{"formula": "a 5-atom Nb cluster on bare TaC(100)", "case": "lowest form found, unreacted with the surface", "xc": "r2SCAN+rVV10", "remark": "this method missed its lab check; the program warned about an electronic state", "single-atom removal energy, referenced to an isolated adatom on the surface [eV]": 1.14}